First-principles data

## Si0.5Ge0.5(100)-(2×1), with one H on each dimer atom, then modified (H replaced by F: 6.5 per nm²), recoil ejection of Si from the surface, kick along the outward normal to the Si atom and not to its ligands, which has 3 Si-F and 1 Si-Ge bonds to the surface or its ligands and lies 0.98 Å below the highest atom, 1.22 nm² cell at 0 K
r2SCAN results
mean length of its Si-F bonds to the surface or its ligands (before the kick): 1.58 Å
length of its Si-Ge bond to the surface or its ligands (before the kick): 2.37 Å
pre-recoil average Bader net charge of the fluorine atoms bonded to it: -0.83 e